Simulation summary

Pd4Ag7Au [P-1], (1-21) surface by r2SCAN+rVV10 → workfunction 4.81 eV
A15 W3Si [Pm-3n], (110) surface by DFT (r2SCAN) → workfunction 4.59 eV
B20 ruthenium monosilicide(100) slab by DFT (r2SCAN) → workfunction 4.61 eV
orthorhombic Ga2PdTb(021) slab [Cmcm] by DFT (r2SCAN) → workfunction 3.52 eV
trigonal Cu4KS4(10-10) slab [P-3m1] by DFT (r2SCAN) → workfunction 3.96 eV
monoclinic Ni4LiO5(001) slab [C2/m] by DFT (r2SCAN) → workfunction 4.20 eV
Y2BiO2 [I4/mmm], (101) surface by r2SCAN+rVV10 → workfunction 4.02 eV
B2 TiRu [Pm-3m], (111) surface by DFT (r2SCAN) → workfunction 3.83 eV